Formula & Symmetry & Case & Theory & Calculated E$_{g}$ [eV] \\
\hline
Pt2Au & I4/mmm & (110) surface, 9.9 Å film & HSEsol & 0.00 \\
Hf2FeCu & Fm-3m & (110) surface, 6.7 Å film & PBEsol+DMFT & 0.00 \\
HfPt2S6 & R-3 & sheet, 2 layers & HISS+SOC & 2.73 \\
tetragonal Sn$_{2}$Ru$_{2}$Mg & No. 127 & (100)-oriented surface, 3.7-Å-thick slab & HSE06 & 0.00 \\
tetragonal TaLaO$_{4}$ & No. 88 & (101)-oriented surface, 9.7-Å-thick slab & HSEsol & 5.42 \\
trigonal NbTiHfN$_{3}$ & No. 156 & (11$\bar{2}$0)-oriented surface, 4.6-Å-thick slab & HSE06 & 0.00 \\
orthorhombic KAs & No. 19 & - & HISS & 1.54 \\
rhombohedral Al$_{3}$InBAs$_{5}$ & No. 160 & (11$\bar{2}$0)-oriented surface, 7.9-Å-thick slab & PBEsol & 0.89 \\
AlGa$_{2}$Pd$_{2}$ & - & (10-10) film, thickness t ≈ 11 Å (ordered-cell indices), Tl substitution at the outermost Ga sites & HSE06 & 0.00 \\
tetragonal Nb$_{2}$ZrHfSi$_{2}$ & No. 107 & (100)-oriented surface, 3.8-Å-thick slab & vdW-DF3-opt1 & 0.00 \\
trigonal Ni$_{2}$PdCo & No. 156 & (11$\bar{2}$0)-oriented surface, 3.9-Å-thick slab & PBEsol+DMFT & 0.00 \\
hexagonal Al$_{3}$Ni$_{2}$CoZr$_{3}$ & No. 189 & - & HSE06 & 0.00 \\